Simulation summary

MS2 gives Pd3Ti3GeSi2 in P-62m a density of states within about 0.2 eV of the Fermi level of 0.509 states/eV per atom. AM05 predicts that ScCoNiB2 in I-4m2 has a density of states within about 0.2 eV of the Fermi level of 0.409 states/eV per atom. DFT (LDA) predicts that CoW2B2 in Immm has a density of states within about 0.2 eV of the Fermi level of 0.467 states/eV per atom. DFT (r2SCAN) predicts that Pt2TiSe3Te3 in P3m1 (lattice parameters set to HfPt2Se3Te3 values) has a density of states within about 0.2 eV of the Fermi level of 0.253 states/eV per atom. WC gives NbTaGe in Fmmm (uniaxially strained by +2% along [001], zero transverse strain) a density of states within about 0.2 eV of the Fermi level of 0.686 states/eV per atom. DFT (LDA) predicts that PtPdAgGa in P4mm has a density of states within about 0.2 eV of the Fermi level of 0.258 states/eV per atom and a mean Fermi velocity of 9.388 10⁵ m/s. HSEsol gives NiRu5 in P-6m2 (external pressure of 5 GPa) a density of states within about 0.2 eV of the Fermi level of 0.648 states/eV per atom. DFT-PBEsol gives TaRu5Si4 in P4/mmm (at 4 GPa) a density of states within about 0.2 eV of the Fermi level of 0.356 states/eV per atom.